First-principles data

At the SOGGA level, orthorhombic Ir4Co6NiPtAl4 [Fmmm] shows a magnetic moment per atom of 0.60 Bohr magnetons per atom. According to rev-vdW-DF2, a sheet of CdCl2-type CoCl2 [R-3m] (2 layers) has a magnetic moment per atom of 1.00 Bohr magnetons per atom. At the DFT (r2SCAN) level, the (001) triclinic Fe4PdNi7 surface [P-1] (18.4 Å slab) shows a magnetic moment per atom of 1.45 Bohr magnetons per atom. At the rVV10 level, rhombohedral MnGeTe3 [R-3] shows a magnetic moment per atom of 0.68 Bohr magnetons per atom.